First-principles data

compound, space group, case, theory, N(E) within ~0.2 eV of E_F [states/eV per atom]
Ti3Pt5, P4/mmm, -, r2SCAN+SOC, 0.494
Sb5Sc4Ti, -, "(001) thin film, ~14 Å thick ({100} of the parent cubic lattice), outermost Sc replaced by La", r²SCAN, 0.446